First-principles data

| formula | space group | case | method | result |
|---|---|---|---|---|
| Ta3TiW4 intermetallic | Cmmm | - | r2SCAN | theoretical density 16.59 g cm⁻³; mean NN distance 2.778 Å; cell parameter a 6.421 Å; unit-cell parameter b 9.096 Å; unit-cell parameter c 4.545 Å; mean bond length between the Ti site and its 8 nearest neighbours 2.783 Å |
| ZrPtSe3Te | P3m1 | - | r2SCAN+D3(BJ) | theoretical density 7.269 g cm⁻³; mean NN distance 2.640 Å; cell parameter a 3.818 Å; unit-cell parameter c 11.78 Å; mean bond length between the Zr site and its 6 nearest neighbours 2.699 Å |
| CuPbSeTe | Amm2 | - | rVV10 | theoretical density 7.362 g cm⁻³; mean NN distance 2.677 Å; cell parameter a 3.881 Å; unit-cell parameter b 3.850 Å; unit-cell parameter c 14.41 Å; mean bond length between the Cu site and its 5 nearest neighbours 2.732 Å |
| Tl2PtBr4Cl2 | I4/mmm | - | r2SCAN | theoretical density 6.256 g cm⁻³; mean NN distance 2.677 Å; cell parameter a 7.261 Å; unit-cell parameter c 10.01 Å; average nearest-neighbor distance for chlorine atoms 2.334 Å; average nearest-neighbor distance for bromine atoms 2.479 Å |
| SrGe2Cl6 | C2/m | - | r2SCAN+rVV10 | theoretical density 3.083 g cm⁻³; mean NN distance 2.604 Å; cell parameter a 16.16 Å; unit-cell parameter b 4.120 Å; unit-cell parameter c 7.232 Å; conventional-cell β 94.28 degrees |
| antifluorite Ca2Ge | - | (001)-plane biaxial strain: -1.5% | r2SCAN | theoretical density 2.812 g cm⁻³; mean NN distance 3.083 Å; shortest Ge–X distance (X in the first shell) 3.083 Å; largest Ge–ligand distance in the first coordination shell 3.083 Å; strain component in the direction normal to (001) 0.495 % |
| V2TaSn | Cmcm | - | r2SCAN | theoretical density 10.28 g cm⁻³; mean NN distance 2.665 Å; cell parameter a 6.102 Å; unit-cell parameter b 9.364 Å; unit-cell parameter c 4.540 Å; mean bond length between the V site and its 12 nearest neighbours 2.853 Å |
| PdRhIn2 intermetallic | Fm-3m | - | r2SCAN | theoretical density 10.71 g cm⁻³; mean NN distance 2.806 Å; cell parameter a 6.481 Å; mean bond length between the Rh site and its 8 nearest neighbours 2.806 Å |
| TaWMo2S8 | P3m1 | - | r2SCAN+D3(BJ) | theoretical density 6.155 g cm⁻³; mean NN distance 2.417 Å; cell parameter a 3.208 Å; unit-cell parameter c 24.61 Å; mean bond length between the Mo site and its 6 nearest neighbours 2.409 Å |
| Be2Ge2P3Sb | C2 | - | r2SCAN | theoretical density 4.081 g cm⁻³; mean NN distance 2.247 Å; cell parameter a 11.97 Å; unit-cell parameter b 5.355 Å; unit-cell parameter c 5.360 Å; conventional-cell β 116.5 degrees |
| HfZr2SSe5 | P3m1 | - | r2SCAN+D3(BJ) | theoretical density 5.833 g cm⁻³; mean NN distance 2.654 Å; cell parameter a 3.752 Å; unit-cell parameter c 18.39 Å; mean bond length between the Zr site and its 6 nearest neighbours 2.682 Å |
| MgCd3S2Te2 | P3m1 | - | r2SCAN | theoretical density 4.774 g cm⁻³; mean NN distance 2.590 Å; cell parameter a 4.377 Å; unit-cell parameter c 14.27 Å; mean bond length between the Mg site and its 4 nearest neighbours 2.666 Å |
| LiSrBi intermetallic | P4/nmm | - | r2SCAN | theoretical density 5.725 g cm⁻³; mean NN distance 3.101 Å; cell parameter a 4.834 Å; unit-cell parameter c 7.536 Å; mean bond length between the Bi site and its 4 nearest neighbours 2.945 Å |
| Al2TeS | C2/m | - | r2SCAN+D3(BJ) | theoretical density 3.333 g cm⁻³; mean NN distance 2.407 Å; cell parameter a 17.14 Å; unit-cell parameter b 3.853 Å; unit-cell parameter c 6.581 Å; conventional-cell β 101.6 degrees |
| Cd3STe2 | P63mc | - | r2SCAN | theoretical density 5.436 g cm⁻³; mean NN distance 2.690 Å; cell parameter a 4.477 Å; unit-cell parameter c 21.98 Å; mean bond length between the Cd site and its 4 nearest neighbours 2.749 Å |
| WRh5 intermetallic | P-62m | - | r2SCAN | theoretical density 13.85 g cm⁻³; mean NN distance 2.679 Å; cell parameter a 4.719 Å; unit-cell parameter c 4.340 Å; mean bond length between the Rh site and its 12 nearest neighbours 2.702 Å |
| BaAlIn3 intermetallic | I4mm | - | r2SCAN | theoretical density 5.962 g cm⁻³; mean NN distance 2.971 Å; cell parameter a 4.911 Å; unit-cell parameter c 11.75 Å; mean bond length between the Al site and its 5 nearest neighbours 2.829 Å |
| Hf2TiSb | P4/mmm | - | r2SCAN | theoretical density 10.58 g cm⁻³; mean NN distance 3.009 Å; cell parameter a 3.654 Å; unit-cell parameter c 6.190 Å; mean bond length between the Ti site and its 10 nearest neighbours 3.025 Å |
| Na2Cu2SSe | Amm2 | - | r2SCAN | theoretical density 3.443 g cm⁻³; mean NN distance 2.407 Å; cell parameter a 4.746 Å; unit-cell parameter b 4.215 Å; unit-cell parameter c 13.70 Å; mean bond length between the Na site and its 9 nearest neighbours 3.164 Å |
| Cd2GeSiAs2P2 | C2 | - | r2SCAN | theoretical density 4.814 g cm⁻³; mean NN distance 2.378 Å; cell parameter a 8.243 Å; unit-cell parameter b 10.89 Å; unit-cell parameter c 5.794 Å; conventional-cell β 134.6 degrees |
| PtAg2Cu4 intermetallic | I4/mmm | - | r2SCAN | theoretical density 10.43 g cm⁻³; mean NN distance 2.635 Å; cell parameter a 5.398 Å; unit-cell parameter c 7.267 Å; mean bond length between the Ag site and its 10 nearest neighbours 2.648 Å |
| Y3Zn2In intermetallic | P4/mmm | - | r2SCAN | theoretical density 5.929 g cm⁻³; mean NN distance 3.111 Å; cell parameter a 3.573 Å; unit-cell parameter c 11.24 Å; mean bond length between the In site and its 8 nearest neighbours 3.272 Å |
| Li3SbSe4 | I-42m | - | r2SCAN | theoretical density 3.756 g cm⁻³; mean NN distance 2.522 Å; cell parameter a 5.972 Å; unit-cell parameter c 11.37 Å; mean bond length between the Se site and its 4 nearest neighbours 2.546 Å |
| RbPbI3 (rubidium lead iodide) | I4/mcm | - | HSE06 | theoretical density 4.625 g cm⁻³; mean NN distance 3.334 Å; cell parameter a 8.695 Å; unit-cell parameter c 12.79 Å; mean bond length between the Rb site and its 8 nearest neighbours 4.100 Å |
| LuO2 (lutetium oxide) | P-1 | - | r2SCAN | theoretical density 9.163 g cm⁻³; mean NN distance 1.994 Å; cell parameter a 3.642 Å; unit-cell parameter b 5.489 Å; unit-cell parameter c 6.346 Å; average distance from the Lu site to its first coordination shell 2.319 Å |
| BaCa2S3 (barium calcium sulfide) | Immm | - | HSE06 | theoretical density 3.147 g cm⁻³; mean NN distance 2.831 Å; cell parameter a 4.189 Å; unit-cell parameter b 5.533 Å; unit-cell parameter c 14.28 Å; mean bond length between the Ca site and its 5 nearest neighbours 2.757 Å |
| YAg2Si2 | I4/mmm | - | r2SCAN | theoretical density 6.519 g cm⁻³; mean NN distance 2.574 Å; cell parameter a 4.138 Å; unit-cell parameter c 10.73 Å; mean bond length between the Ag site and its 4 nearest neighbours 2.580 Å |
| B2Al2NAsP2 | C2 | - | HSE06 | theoretical density 3.448 g cm⁻³; mean NN distance 1.851 Å; cell parameter a 10.15 Å; unit-cell parameter b 4.890 Å; unit-cell parameter c 4.921 Å; conventional-cell β 116.7 degrees |
| Ba2SrAl2AsP3 | Cm | - | r2SCAN | theoretical density 4.003 g cm⁻³; mean NN distance 2.652 Å; cell parameter a 16.12 Å; unit-cell parameter b 4.101 Å; unit-cell parameter c 7.872 Å; conventional-cell β 111.4 degrees |
| HfMoCN | P-6 | - | r2SCAN | theoretical density 10.45 g cm⁻³; mean NN distance 2.087 Å; cell parameter a 5.310 Å; unit-cell parameter c 5.867 Å; average distance from the Hf site to its first coordination shell 2.234 Å |
| Al3BN3P | P3m1 | - | r2SCAN | theoretical density 3.136 g cm⁻³; mean NN distance 1.831 Å; cell parameter a 3.131 Å; unit-cell parameter c 10.28 Å; average distance from the Al site to its first coordination shell 1.897 Å |
| WMoRuPt intermetallic | Pmmm | - | r2SCAN | theoretical density 16.08 g cm⁻³; mean NN distance 2.754 Å; cell parameter a 3.891 Å; unit-cell parameter b 3.898 Å; unit-cell parameter c 3.922 Å; mean bond length between the W site and its 12 nearest neighbours 2.760 Å |